First-principles data

YbH4As2 (I41/amd); MACE-MPA-0 (machine-learned potential); heat of formation: -0.24 eV atom⁻¹
InGaPSb (Pmmm); WC (remark: doubtful: it includes the strain energy of another functional's geometry); heat of formation: 0.20 eV atom⁻¹